{"formula": "Ga3BN2As2", "sg": "Cm", "xc": "PET-MAD-S 1.6 (machine-learned potential)", "heat of formation [eV/atom]": -0.22}
{"formula": "KLi4CuO2Se", "sg": "P4/mmm", "xc": "SCAN", "remark": "doubtful: it includes the strain energy of another functional's geometry", "heat of formation [eV/atom]": -1.37}